## an extra Mg atom in amorphous HfO2, charge +2, Fermi level at mid-gap, mean over cells' lowest sites
r²SCAN+rVV10 on r²SCAN geometries results
remark: not checked against measurements; a learned potential made the glass; the glass settled further in some cells
solution energy relative to bulk Mg: -2.97 eV
solution energy referenced to the isolated Mg atom: -4.78 eV

## AlTiN2 (I41/amd), I at a vacancy trap on the Al sublattice, I next to 6 N and 1 Ti, one Ti atom moved from its own site to a site of Al, including the vacancy's formation, I taken from I2 gas, removed Al referred to the pure element
r²SCAN results
remark: not checked against measurements
solution energy without ZPE correction: 11.52 eV
ZPE-corrected solution energy: 11.55 eV

## glassy SnO2, one Ne atom, at one cell's lowest site, centred 1.88 Å from the nearest atom of the undisturbed glass, closest contact Ne to O 2.38 Å
r²SCAN on r²SCAN+rVV10 geometries results
remark: not checked against measurements; a learned potential made the glass
E_sol (vs. free gas, < 0 if bound): 0.83 eV

## NbC (Fm-3m), Sb on C's site, rich limits set by the pure elements or spontaneous vacancies, ignoring other compounds
optB86b-vdW on r²SCAN geometries results
remark: not checked against measurements
defect formation energy of dissolved Sb, Nb-rich chemical potentials, bulk Sb reference: 6.83 eV
defect formation energy of dissolved Sb, C-rich chemical potentials, bulk Sb reference: 6.95 eV

## additional rhodium atom in the amorphous GeSe matrix, charge +3, Fermi level at mid-gap, mean over cells' lowest sites
HSE06 on r²SCAN geometries results
remark: not checked against measurements; a learned potential made the glass
solution energy referenced to the isolated Rh atom: -4.86 eV

## TiAl3 (titanium trialuminide) (I4/mmm), Ar at a vacancy trap on the Ti sublattice, Ar next to 12 Al, including the vacancy's formation, Ar taken from Ar gas, removed Ti referred to the pure element
PBEsol on rescaled r²SCAN geometries results
remark: not checked against measurements
solution energy without ZPE correction: 6.97 eV
ΔE_sol (with r2SCAN ZPE correction): 7.00 eV

## additional nickel atom in the amorphous InGaZnO4 matrix, charge +2, Fermi level at mid-gap, mean over cells' lowest sites
HSE06 on r²SCAN geometries results
remark: not checked against measurements; a learned potential made the glass
solution energy referenced to the isolated Ni atom: -6.20 eV

## additional tungsten atom in the amorphous In2O3 matrix, charge +6, Fermi level at mid-gap, mean over cells' lowest sites
r²SCAN results
remark: not checked against measurements; a learned potential made the glass
solution energy relative to bulk W: -7.67 eV
solution energy referenced to the isolated W atom: -15.60 eV

## NiSi (Pnma), Os on Si's site, rich limits set by the pure elements or spontaneous vacancies, ignoring other compounds
RPBE on r²SCAN geometries results
remark: not checked against measurements
defect formation energy of dissolved Os, Ni-rich chemical potentials, bulk Os reference: 2.03 eV
defect formation energy of dissolved Os, Si-rich chemical potentials, bulk Os reference: 2.96 eV

## glassy GeSe2, one NH3 molecule, at one cell's lowest site, centred 2.79 Å from the nearest atom of the undisturbed glass, closest contact N to Ge 1.99 Å
r²SCAN on r²SCAN+rVV10 geometries results
remark: not checked against measurements; a learned potential made the glass; bonds of the glass change
E_sol (vs. free gas, < 0 if bound): -0.85 eV

## TiSi2 (Cmcm), W on Si's site, the lowest of the inequivalent sites, rich limits set by the pure elements or spontaneous vacancies, ignoring other compounds
RPBE on r²SCAN geometries results
remark: not checked against measurements
defect formation energy of dissolved W, Ti-rich chemical potentials, bulk W reference: 1.01 eV
defect formation energy of dissolved W, Si-rich chemical potentials, bulk W reference: 1.70 eV

## interstitial Ag atom in sp²-bonded a-BN, charge +1, Fermi level at mid-gap, mean over cells' lowest sites
r²SCAN+rVV10 on r²SCAN geometries results
remark: not checked against measurements; the glass is a bond-switching model; the glass settled further in some cells
solution energy relative to bulk Ag: 1.20 eV
solution energy referenced to the isolated Ag atom: -1.97 eV